First-principles data

formula & space group & case & functional & remark & work function [eV] \\
\hline
NbBiCl & P3m1 & sheet, 2 layers & DFT (PBE) & doubtful & 3.74 \\
NiAs-type CrTe (11$\bar{2}$0) surface & P6$_3$/mmc & d$_{slab}$ = 8.1 Å & HSE06 hybrid DFT & doubtful: this k-mesh is coarse for a metal & 4.41 \\
Fe2Ni3 & R-3m & (10-11) surface, 4.3 Å film & DFT (PBEsol) & - & 4.74 \\
Bi2Sb2SeSTe4 & - & Sn substituting for Sb (site 2 of 2) in a sheet, 1 in 4 & PBEsol+D3 & doubtful & 5.62 \\